DFT results

We ran ωB97M-V/SMD//B3LYP-D4 on the second transition state in the aqueous cleavage of the Si-N bond of SiF2-NH in the ring SiF2NH(SiH2NH) (a cluster model of silicon nitride) by water (helped by H3PO4) (3 further explicit waters, etchant at 1 mol/L, associative path; at this point: 3 H transfers) and found that its Si-N WBO (bond to leaving group) is 0.70, its intrinsic atomic orbital (IAO) charge on the Si center is 1.88 e and its q_IAO(leaving N) is -1.18 e.

We ran ωB97M-V/SMD//B3LYP-D4 on the first transition state in the aqueous cleavage of the Si-N bond of SiF3-N(CH3)2 (a cluster model of SiCN) by water (helped by H3PO4) (3 further explicit waters, etchant at 1 mol/L, associative path; at this point: Si-O forms and H transfer) and found that its Si-N WBO (bond to leaving group) is 0.68, its intrinsic atomic orbital (IAO) charge on the Si center is 2.08 e, its q_IAO(leaving N) is -0.63 e and its WBI of the forming Si–O bond is 0.07.

When the third intermediate in the aqueous cleavage of the Si-N bond of Si(NH2)(OH)2-N(SiH3)2 (a cluster model of silicon nitride) by HO2⁻ (keeping its O-O bond) (3 further explicit waters, etchant at 1 mol/L, associative path; at this point: adduct) is calculated with ωB97M-V/SMD//B3LYP-D4, the Si-N WBO (bond to leaving group) is 0.57, the intrinsic atomic orbital (IAO) charge on the Si center is 1.74 e and the q_IAO(leaving N) is -1.32 e.

When the third intermediate in the aqueous cleavage of the Si-N bond of SiCl(OH)2-NHSiH3 (a cluster model of nitride with leftover Cl) by HF with H3PO4 (3 further explicit waters, etchant at 1 mol/L, its parts already together, associative path; at this point: adduct) is calculated with ωB97M-V/SMD//B3LYP-D4, the Si-N WBO (bond to leaving group) is 0.45, the intrinsic atomic orbital (IAO) charge on the Si center is 1.73 e, the q_IAO(leaving N) is -0.91 e and the Wiberg index of the Si–F bond just formed is 0.51.

We ran ωB97M-V/SMD//B3LYP-D4 on the wet-etch intermediate for aqueous cleavage of the Si-N bond in SiF3-N(SiH3)2, a cluster representing silicon nitride, by HF (no further explicit waters, etchant at 1 mol/L, associative path; at this point: adduct) and found that its Si-N WBO (bond to leaving group) is 0.44, its intrinsic atomic orbital (IAO) charge on the Si center is 2.06 e and its q_IAO(leaving N) is -1.10 e.

When the fifth intermediate in the aqueous cleavage of the Si-N bond of Si(NH2)2(OH)-NHSiH3 (a cluster model of silicon nitride) by HF (6 further explicit waters, etchant at 1 mol/L, associative path; at this point: adduct) is calculated with ωB97M-V/SMD//B3LYP-D4, the Si-N WBO (bond to leaving group) is 0.43, the intrinsic atomic orbital (IAO) charge on the Si center is 1.80 e, the q_IAO(leaving N) is -0.93 e and the Wiberg index of the Si–F bond just formed is 0.47.

We ran ωB97M-V/SMD//B3LYP-D4 on the fifth intermediate in the aqueous cleavage of the Si-N bond of Si(NHSiH3)(NH2)2-NHSiH3 (a cluster model of silicon nitride) by H2F3⁻ (3 further explicit waters, etchant at 1 mol/L, associative path; at this point: adduct) and found that its Si-N WBO (bond to leaving group) is 0.42, its intrinsic atomic orbital (IAO) charge on the Si center is 1.78 e and its q_IAO(leaving N) is -0.94 e.

We ran ωB97M-V/SMD//B3LYP-D4 on the third intermediate in the aqueous cleavage of the Si-N bond of Si(NHSiH3)(NH2)2-NH2 (a cluster model of silicon nitride) by HF with HCl (3 further explicit waters, etchant at 1 mol/L, its parts already together, associative path; at this point: adduct) and found that its Si-N WBO (bond to leaving group) is 0.86, its intrinsic atomic orbital (IAO) charge on the Si center is 1.74 e, its q_IAO(leaving N) is -1.03 e and its Wiberg index of the Si–O bond just formed is 0.69.

We ran ωB97M-V/SMD//B3LYP-D4 on the fourth transition state in the aqueous cleavage of the Si-N bond of SiF3-N(SiH3)2 (a cluster model of silicon nitride) by F⁻ (4 further explicit waters, etchant at 1 mol/L, associative path; at this point: Si-N breaks) and found that its Si-N WBO (bond to leaving group) is 0.11, its intrinsic atomic orbital (IAO) charge on the Si center is 2.01 e and its q_IAO(leaving N) is -1.15 e.

When TS1 of aqueous Si-N scission by HF2⁻ (silicon nitride modeled as the cluster Si(OH)3-NH2) (1 further explicit water, etchant at 1 mol/L, associative path; at this point: Si-F forms and H transfer) is calculated with ωB97M-V/SMD//B3LYP-D4, the Si-N WBO (bond to leaving group) is 0.76, the intrinsic atomic orbital (IAO) charge on the Si center is 1.87 e, the q_IAO(leaving N) is -1.03 e and the WBI of the forming Si–F bond is 0.20.

We ran ωB97M-V/SMD//B3LYP-D4 on the first transition state in the aqueous cleavage of the Si-N bond of Si(NH2)(OH)2-N(SiH3)2 (a cluster model of silicon nitride) by HO2⁻ (keeping its O-O bond) (3 further explicit waters, etchant at 1 mol/L, associative path; at this point: Si-O forms) and found that its Si-N WBO (bond to leaving group) is 0.66, its intrinsic atomic orbital (IAO) charge on the Si center is 1.80 e, its q_IAO(leaving N) is -1.33 e and its WBI of the forming Si–O bond is 0.19.

We ran ωB97M-V/SMD//B3LYP-D4 on the second transition state in the aqueous cleavage of the Si-N bond of Si(OSiH3)2(NH2)-NHSiH3 (a cluster model of silicon oxynitride) by HF with HCl (3 further explicit waters, etchant at 1 mol/L, its parts already together, associative path; at this point: H transfer) and found that its Si-N WBO (bond to leaving group) is 0.64, its intrinsic atomic orbital (IAO) charge on the Si center is 1.86 e and its q_IAO(leaving N) is -1.09 e.

We ran ωB97M-V/SMD//B3LYP-D4 on the fourth intermediate in the aqueous cleavage of the Si-N bond of Si(OSiH3)2(NH2)-NHSiH3 (a cluster model of silicon oxynitride) by HF with H3PO4 (3 further explicit waters, etchant at 1 mol/L, its parts already together, associative path; at this point: adduct) and found that its Si-N WBO (bond to leaving group) is 0.46, its intrinsic atomic orbital (IAO) charge on the Si center is 1.91 e, its q_IAO(leaving N) is -0.94 e and its Wiberg index of the Si–F bond just formed is 0.59.

We ran ωB97M-V/SMD//B3LYP-D4 on the second intermediate in the aqueous cleavage of the Si-N bond of SiF2-NH in the ring SiF2NH(SiH2NH)3 (a cluster model of silicon nitride) by OH⁻ (3 further explicit waters, etchant at 1 mol/L, associative path; at this point: adduct) and found that its Si-N WBO (bond to leaving group) is 0.71, its intrinsic atomic orbital (IAO) charge on the Si center is 1.85 e, its q_IAO(leaving N) is -1.19 e and its Wiberg index of the Si–O bond just formed is 0.70.

When the first transition state in the aqueous cleavage of the Si-N bond of Si(CH3)2(NH2)-NHSiH3 (a cluster model of SiCN) by HF with HCl (3 further explicit waters, etchant at 1 mol/L, its parts already together, associative path; at this point: Si-F forms and 3 H transfers) is calculated with ωB97M-V/SMD//B3LYP-D4, the Si-N WBO (bond to leaving group) is 0.80, the intrinsic atomic orbital (IAO) charge on the Si center is 1.59 e, the q_IAO(leaving N) is -1.15 e and the WBI of the forming Si–F bond is 0.14.

We ran ωB97M-V/SMD//B3LYP-D4 on the fourth intermediate in the aqueous cleavage of the Si-N bond of SiF3-NHSi(CH3)3 (a cluster model of SiCN) by H3PO4 (3 further explicit waters, etchant at 1 mol/L, associative path; at this point: adduct) and found that its Si-N WBO (bond to leaving group) is 0.47, its intrinsic atomic orbital (IAO) charge on the Si center is 1.92 e and its q_IAO(leaving N) is -0.91 e.

When the fifth transition state in the aqueous cleavage of the Si-N bond of Si(NH2)2(OH)-NHSiH3 (a cluster model of silicon nitride) by OH⁻ (6 further explicit waters, etchant at 1 mol/L, associative path; at this point: Si-N breaks and H transfer) is calculated with ωB97M-V/SMD//B3LYP-D4, the Si-N WBO (bond to leaving group) is 0.20, the intrinsic atomic orbital (IAO) charge on the Si center is 1.77 e and the q_IAO(leaving N) is -0.97 e.

When the first transition state in the aqueous cleavage of the Si-N bond of Si(NH2)F2-N(SiH3)2 (a cluster model of silicon nitride) by F⁻ with NH4⁺ (3 further explicit waters, etchant at 1 mol/L, its parts already together, associative path; at this point: Si-F forms) is calculated with ωB97M-V/SMD//B3LYP-D4 (remark: the vibrations don't confirm a saddle), the Si-N WBO (bond to leaving group) is 0.80, the intrinsic atomic orbital (IAO) charge on the Si center is 1.95 e and the q_IAO(leaving N) is -1.34 e.

When the first intermediate of the wet-etch step in which aqueous H3PO4 breaks the Si-N bond of the silicon nitride cluster SiF3-NHSiH3 (2 further explicit waters, etchant at 1 mol/L, associative path; at this point: adduct) is calculated with ωB97M-V/SMD//B3LYP-D4, the Si-N WBO (bond to leaving group) is 0.81, the intrinsic atomic orbital (IAO) charge on the Si center is 1.97 e, the q_IAO(leaving N) is -1.20 e and the Wiberg index of the Si–O bond just formed is 0.43.

When the fifth transition state in the aqueous cleavage of the Si-N bond of Si(NH2)F2-N(SiH3)2 (a cluster model of silicon nitride) by H2PO4⁻ (3 further explicit waters, etchant at 1 mol/L, associative path; at this point: H transfer) is calculated with ωB97M-V/SMD//B3LYP-D4, the Si-N WBO (bond to leaving group) is 0.50, the intrinsic atomic orbital (IAO) charge on the Si center is 1.84 e and the q_IAO(leaving N) is -1.23 e.

When the first transition state in the aqueous cleavage of the Si-N bond of Si(NH2)F2-NHSiH3 (a cluster model of silicon nitride) by HO2⁻ (keeping its O-O bond) (3 further explicit waters, etchant at 1 mol/L, associative path; at this point: Si-O forms) is calculated with ωB97M-V/SMD//B3LYP-D4, the Si-N WBO (bond to leaving group) is 0.79, the intrinsic atomic orbital (IAO) charge on the Si center is 1.93 e, the q_IAO(leaving N) is -1.21 e and the WBI of the forming Si–O bond is 0.07.

When the third transition state in the aqueous cleavage of the Si-N bond of Si(NH2)F2-N(SiH3)2 (a cluster model of silicon nitride) by HO2⁻ (keeping its O-O bond) (3 further explicit waters, etchant at 1 mol/L, associative path; at this point: Si-O forms) is calculated with ωB97M-V/SMD//B3LYP-D4 (remark: the vibrations don't confirm a saddle), the Si-N WBO (bond to leaving group) is 0.70, the intrinsic atomic orbital (IAO) charge on the Si center is 1.86 e, the q_IAO(leaving N) is -1.30 e and the WBI of the forming Si–O bond is 0.06.

We ran ωB97M-V/SMD//B3LYP-D4 on the second intermediate in the aqueous cleavage of the Si-N bond of Si(OSi(OH)3)(OH)2-NHSiH3 (a cluster model of nitride with silica on it) by OH⁻ with N(CH3)4⁺ (3 further explicit waters, etchant at 1 mol/L, its parts already together, associative path; at this point: adduct) and found that its Si-N WBO (bond to leaving group) is 0.37, its intrinsic atomic orbital (IAO) charge on the Si center is 1.86 e and its q_IAO(leaving N) is -0.94 e.

We ran ωB97M-V/SMD//B3LYP-D4 on the third transition state in the aqueous cleavage of the Si-N bond of SiF2-NH in the ring SiF2NH(SiH2NH)3 (a cluster model of silicon nitride) by acid hydrolysis with H3O⁺ (3 further explicit waters, etchant at 1 mol/L, associative path; at this point: Si-N breaks) and found that its Si-N WBO (bond to leaving group) is 0.20, its intrinsic atomic orbital (IAO) charge on the Si center is 1.96 e and its q_IAO(leaving N) is -0.99 e.

When the fourth transition state in the aqueous cleavage of the Si-N bond of SiF3-N(SiH3)2 (a cluster model of silicon nitride) by HF2⁻ (2 further explicit waters, etchant at 1 mol/L, associative path; at this point: Si-N breaks) is calculated with ωB97M-V/SMD//B3LYP-D4, the Si-N WBO (bond to leaving group) is 0.04, the intrinsic atomic orbital (IAO) charge on the Si center is 2.08 e and the q_IAO(leaving N) is -1.18 e.

We ran ωB97M-V/SMD//B3LYP-D4 on first intermediate, acid hydrolysis (H3O⁺, aq.) of the Si-N bond of SiF3-N(SiH3)2, silicon nitride cluster (6 further explicit waters, etchant at 1 mol/L, associative path; at this point: adduct) and found that its Si-N WBO (bond to leaving group) is 0.77, its intrinsic atomic orbital (IAO) charge on the Si center is 1.96 e, its q_IAO(leaving N) is -1.33 e and its Wiberg index of the Si–O bond just formed is 0.57.

We ran ωB97M-V/SMD//B3LYP-D4 on the fourth intermediate in the aqueous cleavage of the Si-N bond of Si(NHSiH3)2F-NHSiH3 (a cluster model of silicon nitride) by HF with H3PO4 (3 further explicit waters, etchant at 1 mol/L, its parts already together, associative path; at this point: adduct) and found that its Si-N WBO (bond to leaving group) is 0.66, its q_IAO(leaving N) is -1.18 e and its Wiberg index of the Si–O bond just formed is 0.46.

When the third transition state in the aqueous cleavage of the Si-N bond of Si(NHSiH3)2(NH2)-NHSiH3 (a cluster model of silicon nitride) by H3PO4 with H3O⁺ (3 further explicit waters, etchant at 1 mol/L, its parts already together, associative path; at this point: Si-N breaks) is calculated with ωB97M-V/SMD//B3LYP-D4, the Si-N WBO (bond to leaving group) is 0.15, the intrinsic atomic orbital (IAO) charge on the Si center is 1.79 e and the q_IAO(leaving N) is -0.98 e.

When TS1 of aqueous Si–N scission by OH⁻ with N(CH3)4⁺ in the SiN cluster model Si(NH2)(OH)2–NH2 (3 further explicit waters, etchant at 1 mol/L, its parts already together, associative path; at this point: Si-O forms and H transfer) is calculated with ωB97M-V/SMD//B3LYP-D4, the Si-N WBO (bond to leaving group) is 0.80, the intrinsic atomic orbital (IAO) charge on the Si center is 1.82 e, the q_IAO(leaving N) is -1.05 e and the WBI of the forming Si–O bond is 0.15.

We ran ωB97M-V/SMD//B3LYP-D4 on the second saddle point for aqueous scission of the Si-N bond in Si(NHSiH3)(OH)2-NHSiH3 by H3PO4 in the presence of H3O⁺ (silicon nitride cluster model) (3 further explicit waters, etchant at 1 mol/L, its parts already together, associative path; at this point: Si-N breaks) and found that its Si-N WBO (bond to leaving group) is 0.17, its intrinsic atomic orbital (IAO) charge on the Si center is 1.86 e and its q_IAO(leaving N) is -0.99 e.

When the earliest intermediate of aqueous HF/H3O⁺ cleavage of the Si-N bond of the silicon nitride cluster SiF3-NHSi(NH2)3 (3 further explicit waters, etchant at 1 mol/L, its parts already together, associative path; at this point: adduct) is calculated with ωB97M-V/SMD//B3LYP-D4, the Si-N WBO (bond to leaving group) is 0.72, the intrinsic atomic orbital (IAO) charge on the Si center is 2.02 e and the q_IAO(leaving N) is -1.19 e.

We ran ωB97M-V/SMD//B3LYP-D4 on the second intermediate in the aqueous cleavage of the Si-N bond of SiF3-NHCH3 (a cluster model of SiCN) by acid hydrolysis with H3O⁺ (3 further explicit waters, etchant at 1 mol/L, associative path; at this point: adduct) and found that its Si-N WBO (bond to leaving group) is 0.46, its intrinsic atomic orbital (IAO) charge on the Si center is 2.02 e, its q_IAO(leaving N) is -0.63 e and its Wiberg index of the Si–O bond just formed is 0.69.